Computed values

When the nitrogen-magnesium pair (N_O–Mg_Zr) in m-zirconium dioxide (charge +3, at a 3-fold site of O, C1 symmetry, local vibrational mode: the highest of 3) is calculated with r²SCAN (remark: its lab check passed, but had no case like this), the harmonic wavenumber is 1285 cm-1, the harmonic wavenumber (¹⁵N in place of ¹⁴N at the defect's N) is 1261 cm-1 and the harmonic wavenumber (¹⁸O in place of ¹⁶O at an O 1.26 Å from the defect's N) is 1263 cm-1.
When Rh_i in amorphous Si4O5N2 (charge +2, Fermi level at the gap centre, ⟨lowest-energy site⟩ averaged over the simulation cells) is calculated with DD-PBE0 on r2SCAN geometries (remark: not checked against measurements; a learned potential made the glass; an electronic state is unsure; this method may prefer other sites), the solution energy (against a free Rh atom) is 0.40 eV.
When an O atom (neighbours Ga at 1.84 Å (which has 4 O), Zn at 2.02 Å (4 O), In at 2.04 Å (5 O)) in amorphous oxide with a metal composition of In:Ga:Zn = 2:3:1 (defect-free, melt-quenched sample 1, broadened by 1 eV, energy scale aligned to the experimental peak of ZnO) is calculated with LAK with a full core hole on r2SCAN geometries (remark: such values missed their lab check; a learned potential made the glass), the onset of the O K-edge absorption (where the cross-section reaches 0.25 Mb) is 531.59 eV, the centroid of the O K-edge absorption (over 528 to 548 eV) is 538.96 eV, the peak energy of the O K-edge absorption (1st of 3 peaks) is 533.3 eV, the peak energy of the O K-edge absorption (2nd of 3 peaks) is 540.1 eV and the peak energy of the O K-edge absorption (3rd of 3 peaks) is 544.2 eV.
When CH3OH* dissociation into CH3* and OH* on Mo(321) with 2.7 preadsorbed CH2CHCH2 per nm² (in-plane cell area 1.11 nm²) is calculated with rev-vdW-DF2 (remark: not checked against measurements), the reaction energy (each species adsorbed separately) is -2.05 eV.
We ran LAK with a full core hole on r2SCAN geometries on an O atom (of a hydroxyl; neighbours Zn at 1.95 Å (which has 4 O), Zn at 2.07 Å (4 O), Zn at 2.17 Å (4 O); H at 1.011 Å; 1.01 Å from the defect) at interstitial H (charge +1; as a hydroxyl; nearest metals Zn at 2.3 Å, Zn at 2.4 Å, Zn at 2.8 Å, Zn at 2.8 Å and Zn at 2.8 Å) in amorphous In-Zn oxide (In:Zn = 1:5) (1 eV broadening, energy scale calibrated to ZnO's measured peak) (remark: such values missed their lab check; a learned potential made the glass) and found that its onset of the O K-edge absorption (where the cross-section reaches 0.25 Mb) is 533.38 eV, its centroid of the O K-edge absorption (over 528 to 548 eV) is 539.56 eV, its peak energy of the O K-edge absorption (1st of 2 peaks) is 535.3 eV and its peak energy of the O K-edge absorption (2nd of 2 peaks) is 539.3 eV.
When the ligand redistribution MoBr4(g) + Al(CH3)3(g) → Mo(CH3)Br3(g) + Al(CH3)2Br(g) is calculated with ωB97M-V//ωB97X-D3(BJ) (ωB97X-V for some structures) (remark: not checked against measurements; one step's saddle wasn't found in DFT), the transition-state enthalpy at 298 K (relative to the separated reactants, triplet path, step 2 of 2) is -75.5 kJ/mol.
We ran transition-state theory on r2SCAN+rVV10 on the reaction NH2N(CH3)2(g) → NH2* + N(CH3)2* (dissociative adsorption; NH2 goes to the In atom and N(CH3)2 to the N atom) at two bonded surface atoms (bare In and bare N) on clean InN(10-10) surface (A = 1.61 nm² per surface cell) (remark: this method missed its lab check on barriers; a carrier lies partly on the slab's underside; a higher saddle may lie on the way) and found that its log10 of the rate of crossing the barrier in s⁻¹ (from the gas at 1 Torr, per free site, 550 °C) is -3.2, its log10 of the rate of crossing the barrier in s⁻¹ (from the gas at 1 Torr, per free site, 700 °C) is -2.6, its log10 of the rate constant of crossing the barrier in s⁻¹ (from the adsorbed state, 400 °C) is -5.6, its log10 of the rate constant of crossing the barrier in s⁻¹ (from the adsorbed state, 550 °C) is -2.2 and its log10 of the rate constant of crossing the barrier in s⁻¹ (from the adsorbed state, 700 °C) is 0.2.
We ran harmonic transition-state theory on RPBE//rev-vdW-DF2 on the reaction Ru(cod)(CO)3* → Ru(cyclo[CCH2CH2CHCHCH2CH2CH])(CO)3* + H* on Ru(0001) precovered with 7.5 O per nm² (1.59 nm² cell, cod: 1,5-cyclooctadiene) (remark: may be too fast, as any rise to the separated fragments isn't counted) and found that its log10 of the reaction probability per collision from the gas (300 °C, if the layer doesn't block it) is -15.5.
We ran HSE06 on r2SCAN geometries on substitutional Ge on the As site at the As-core 90° Shockley partial in boron arsenide (BAs) (F-43m) (Burgers vector 1/6⟨112⟩, line along ⟨110⟩, glide plane (111), core structure: glide set, with the double-period reconstruction, one defect per 13.5 Å of line) (remark: the same calculation in r2SCAN missed its lab check in Si; the clean core has a lower form, which was corrected for; includes the potential of a charged line, which depends on the cell) and found that its binding energy to the dislocation (positive if they attract, charge -1) is 1.22 eV.
When an N atom (bonded to 2 C and Hf, and to W of the surface; one of 3 alike) of intact adsorbed Hf(NEtMe)4 on bare W(110) (coverage 0.67 per nm²) is calculated with PBEsol ΔSCF on r2SCAN+rVV10 geometries (remark: not checked against measurements), the core-level N 1s binding-energy shift (relative to N bonded to 2 C and Hf in gaseous Hf(NEtMe)4, after adding the adsorbate-free surface's work function) is 0.79 eV.
We ran optB86b-vdW on a parallel bilayer of CdI2-type ZnBr2 on SnSe2 in AbC CaB stacking (sites lettered from the bottom, anions in capitals, strained to a common lattice) (remark: not checked against measurements; sensitive to the choice of valence shells) and found that its energy relative to AbC AbC stacking is 67.14 meV per unit cell and its interlayer spacing between the facing atomic planes is 3.804 Å.
We ran r2SCAN+rVV10 on rock salt-type AlN:Be,Ge (16.7% Be, 16.7% Ge, relative to all cations) (stress-free, Al32Be8Ge8N48 SQS supercell, one configuration) and found that its mean Bader charge of Al is 2.54 e, its mean Bader charge of Ge is 2.21 e, its mean Bader charge of Be is 1.74 e and its mean Bader charge of N is -2.35 e.